Computed values

Compound; Space group; Case; Method; Strain energy Es [meV per atom]; Tension-positive uniaxial stress [GPa]
monoclinic Mo₇WN₈; P2/m; [100] axis strained uniaxially by +2%; MACE-MPA-0 (machine-learned potential); 6.310; 10.03